compound & space group & case & theory & remark & result \\
\hline
Sc4AuZnGa2 & R-3m & - & r2SCAN meta-GGA & - & mean density of states in a window of roughly ±0.4 eV centred on EF 0.618 states/eV per atom \\
LiNbO3-type zinc metagermanate & R3c & Te-for-Zn substitution (Te_Zn), 1 in every 8 substituted & r2SCAN meta-GGA & doubtful: two programs disagree under PBEsol & energy of substitution 5.99 eV \\
Zn3AuMg2 & R-3m & - & GGA-PBEsol & - & ΔHf -0.28 eV atom⁻¹ \\
Sn2SrTe3 & Immm & - & r2SCAN+SOC & - & directionally averaged hole effective mass (harmonic mean) 0.128 m₀ \\